{"formula": "Y2Rh3Ge", "sg": "R-3m", "xc": "DFT (PBEsol)", "energy of formation [eV/atom]": -0.9}
{"formula": "Mn2OsSn", "sg": "#216", "xc": "DFT (PBEsol)", "remark": "doubtful", "energy of formation [eV/atom]": 0.2}